DFT results

crystal & system & theory & remark & ¹⁴N isotropic hyperfine coupling constant [MHz] & b(¹⁴N) in A∥ = a + 2b [MHz] & ¹⁴N nuclear quadrupole coupling constant [MHz] & Voronoi spin population of the atom [electrons] \\
\hline
β-trisilicon tetranitride & complex formed by a P-for-Si substitution and a vacancy on the N sublattice, charge -1, spin 1/2, on the N site with 3 Si at a mean 1.74 Å, about C1 symmetry, nucleus: N with 3 Si at 1.72 to 1.81 Å, 3.3 Å from the atom with the most spin & DD-PBE0 on HSE06 geometries & this charge is never the stable one & 31.7 & 1.57 & -2.28 & 0.047 \\